Simulation summary

Formula; Symmetry; Theory; Result
C17H15NO5; P-1; r2SCAN+rVV10; "number of 2p electrons per carbon atom in filled states 2.7; band center ε_2p − E_VBM of occupied C states -4.37 eV; number of 1s electrons per hydrogen atom in filled states 0.7; band center ε_1s − E_VBM of occupied H states -5.67 eV; number of 2p electrons per oxygen atom in filled states 4.3; band center ε_2p − E_VBM of occupied O states -3.68 eV"
YHfPt4Ga2; P-6m2; DFT-r2SCAN; "reflectance (λ = 450 nm) 39 %; reflectance (λ = 550 nm) 43 %; reflectance (λ = 633 nm) 50 %; reflectance (λ = 650 nm) 51 %"